Calculated properties

Crystal & Symmetry & Functional & Formation energy [eV/atom] \\
\hline
zirconium iron silicide (Zr$_3$Fe$_4$Si$_4$) & Immm, No. 71 & r2SCAN meta-GGA & -0.62 \\